Crystal  Symmetry  Case  Theory  Remark  Charge transition level ε(+1/0) at the dislocation core, relative to the bulk VBM [eV]  Charge transition level ε(+1/0) in the bulk, relative to the VBM [eV]
SiC  F-43m  N substituting for Si at the C core of the Lomer edge dislocation, Burgers vector 1/2⟨110⟩, line along ⟨110⟩, glide plane (001), core structure: 5/7 ring, one defect per 12.3 Å of line  DFT-r2SCAN  not checked against measurements; the crystal between the cell's cores is strongly sheared  1.35  1.35